Calculated properties

| Compound | Case | Theory | Remark | Cu 2p3/2 BE (vs. EF, one-point calibration to experiment) [eV] | Cu 2p3/2 CLS relative to the substrate component [eV] |
|---|---|---|---|---|---|
| bare Cu(111) | surface Cu atom (bonded to 9 Cu, and to Cl of the adsorbate; level with the adsorbate-free surface's top heavy atom; one of 4 alike) beside intact adsorbed MoCl5, coverage 1.14 per nm² | RPBE ΔSCF on r²SCAN+rVV10 geometries | its lab check passed, but had no case like this; may include a change of magnetic state | 932.59 | -0.22 |